Simulation summary

* TlBiSeS (space group R3m, No. 160): r²SCAN+rVV10 electron DOS mass m<sub>de</sub> 0.17 m_e, electron effective density of states (Nc) at 300 K 1.7e+18 cm⁻³, CB1–CB2 separation 1.35 eV, m<sub>h</sub>* 0.21 m_e, hole density-of-states effective mass 0.20 m_e, effective density of states in the valence band at 300 K 2.2e+18 cm⁻³
* CsRbZnBr<sub>4</sub> (space group P2<sub>1</sub>/m, No. 11): r²SCAN+rVV10 electron DOS mass m<sub>de</sub> 0.38 m_e, electron effective density of states (Nc) at 300 K 5.8e+18 cm⁻³, CB1–CB2 separation 0.93 eV, m<sub>h</sub>* 1.1 m_e, hole density-of-states effective mass 2.6 m_e, effective density of states in the valence band at 300 K 1e+20 cm⁻³
* Tl2US2F2 (space group No. 12): r²SCAN+rVV10 electron DOS mass m<sub>de</sub> 1.8 m_e, electron effective density of states (Nc) at 300 K 6.2e+19 cm⁻³, energy offset of the next same-spin conduction band 0.02 eV, E<sub>CBM</sub>(opposite spin) − E<sub>CBM</sub> 0.01 eV, m<sub>h</sub>* 0.92 m_e, hole density-of-states effective mass 0.97 m_e
* FrFeF3 (space group C2/m): r²SCAN+U electron DOS mass m<sub>de</sub> 9.0 m_e, electron effective density of states (Nc) at 300 K 6.8e+20 cm⁻³, energy offset of the next same-spin conduction band 0.05 eV, hole density-of-states effective mass 24 m_e, effective density of states in the valence band at 300 K 3e+21 cm⁻³, separation of the two highest valence bands in the VBM spin channel 0.25 eV